DFT results

* ZrNiSi2 (Immm): DFT-r2SCAN D(EF) 0.28 per eV per atom
* PdGa3 (Pnma): DFT-r2SCAN D(EF) 0.29 per eV per atom
* AgCrPuO6 (P-31c): r2SCAN+U D(EF) 0.29 per eV per atom
* CaCuIn2 (Cmcm): DFT-r2SCAN D(EF) 0.28 per eV per atom
* La4Cu3In (Pmm2): DFT-r2SCAN D(EF) 0.81 per eV per atom
* Bi2FeF11 (Ibam): r2SCAN+U D(EF) 0.13 per eV per atom
* Ca2CuAuN (P21/m): DFT-r2SCAN D(EF) 0.48 per eV per atom
* Mg3Au3Ga2 (C2/m): DFT-r2SCAN D(EF) 0.32 per eV per atom